oxygen interstitial in melt-quenched amorphous InGaZnO₄ (270 K/ps) (at a site where it rests at charge 0 as a peroxide ion, with O bonded to In at 2.16 Å, In at 2.19 Å, Zn at 2.37 Å, and O bonded to Zn at 1.96 Å, Zn at 2.06 Å) was studied in HSE (remark: a learned potential made the glass; not checked against measurements, and a related check on crystals missed; a single hole may be bound too weakly; one site in one model; a lower form of another sort isn't counted), where its E_CBM - E(−/0) equals 0.40 eV, its E_CBM - E(2−/−) equals 1.39 eV, its E(−/0) - E_VBM equals 2.12 eV and its E(2−/−) - E_VBM equals 1.14 eV.